Simulation summary

- MoGeSi (I4mm, #107), +1% isotropic strain within the (001) plane: DFT (PBEsol) strain energy Es 3.748 meV per atom, mean biaxial stress (tension positive) 4.318 GPa
- NbHf3O8 (C222, #21), +2.4% strain applied along the [100] axis: DFT (PBEsol) DOS near EF (about ±0.4 eV) 0.326 states/eV per atom, strain energy Es 2.513 meV per atom, uniaxial stress (+ tensile, − compressive) 2.701 GPa
- ZrMoCo6 (Pmm2, #25): EAM (force field) volume 12.6 Å^3/atom
- PbSi2C3 (I-4m2, #119): DFT (PBEsol) elastic stiffness constant C33 277.1 GPa, elastic stiffness constant C44 141.4 GPa
- SbVO4 (I-4m2, #119): DFT (PBEsol) (remark: not the ground state; doubtful) highest spin moment of any atom 1.331 μ_B
- W2MoO9 (Cmmm, #65), -1.2% strain applied along the [010] axis: DFT (PBEsol) (remark: doubtful: the gap is so narrow that the bands may be inverted) hole eff. mass (directional harmonic avg.) 1.865 m0
- Ga2AlP3 (C222, #21): MACE-MPA-0 (machine-learned potential) volume 20.8 Å^3/atom
- TaNbO5 (Pmn21): PBEsol+U CBM effective mass 0.51 m0